Simulation summary

r2SCAN+SOC gives Pd substituting for Pt in Pt3Al (space group Pm-3m) (1 in 24) a substitution energy of 0.1 eV.
TM predicts that Bi incorporated on the Ir sublattice in monoclinic Ir$_2$RhTe$_6$ (space group C2/m, monoclinic) (substituted fraction x = 1/12) (remark: doubtful: it includes the strain energy of another functional's geometry) has a substitution energy of 2.0 eV.
MS-PBEl predicts that Se-site S (S_Se) in Sn3SeTe2 (space group P-3m1) (1-in-4 replacement) (remark: doubtful: the cells may differ in a second way, such as a distortion that only some of them made, so their differences needn't come from the stated change) has a substitution energy of 0.1 eV.
LDA predicts that Mo substituting for Ti in TiRu2Ni2Al3 (space group Cm) (1 in 4) (remark: doubtful: it includes the strain energy of another functional's geometry) has a substitution energy of 2.1 eV.
r2SCAN+SOC predicts that Sn-site W (W_Sn) in A15 Mo3Sn (space group Pm-3n) (1-in-8 replacement) has a substitution energy of 0.6 eV.
LDA gives Zn-site Sb (Sb_Zn) in melilite-type Sr2ZnSi2O7 (1-in-4 replacement) (remark: doubtful: it includes the strain energy of another functional's geometry) a substitution energy of 4.6 eV.
LDA predicts that Sn-site Mn (Mn_Sn) in 2H-SnS2 (1-in-9 replacement) (remark: doubtful: it includes the strain energy of another functional's geometry) has a substitution energy of 0.1 eV.
PBEsol predicts that Sn-site Sb (Sb_Sn) (10-fold site) in In3Au3PdSn2 (space group P3m1) (1-in-8 replacement) has a substitution energy of 0.4 eV.